Calculated properties

- Pb3Ge3Si2 (Pmm2): PET-OMat-S (machine-learned potential) volume 29.6 Å³ per atom
- KLi2SbSe2S2 (Fmm2, No. 42): r2SCAN volume 25.8 Å³ per atom